DFT results

wurtzite ZnO (P63mc), Os on Zn's site, charge +3, spin 1/2, about Cs symmetry, nucleus: Os with 5 O at 1.79 to 2.07 Å, part of the defect and with the most spin / PBEsol on HSE06 geometries (remark: transition-metal guests' couplings missed their lab check; the orbital term is left out, and may be large; the isotropic part lacks core polarization) / axial part b of the ¹⁸⁹Os hyperfine interaction (A∥ = a_iso + 2b): -73.3 MHz
wurtzite GaN (P63mc), Os on Ga's site, charge +3, spin 1, about C3v symmetry, nucleus: Os with 4 N at 1.86 to 1.88 Å, part of the defect and with the most spin / DFT-HSE06 (remark: transition-metal guests' couplings missed their lab check; the orbital term is left out, and may be large; the isotropic part lacks core polarization; in a test radical the isotropic part was over 25% off the all-electron value) / axial part b of the ¹⁸⁹Os hyperfine interaction (A∥ = a_iso + 2b): 5.55 MHz
AlN, Os_Al, charge +2, spin 1/2, about Cs symmetry, nucleus: Os with 4 N at 1.87 to 2.01 Å, part of the defect and with the most spin / DFT-HSE06 (remark: transition-metal guests' couplings missed their lab check; the orbital term is left out, and may be large; the isotropic part lacks core polarization; in a test radical the isotropic part was over 25% off the all-electron value) / axial part b of the ¹⁸⁹Os hyperfine interaction (A∥ = a_iso + 2b): -72.0 MHz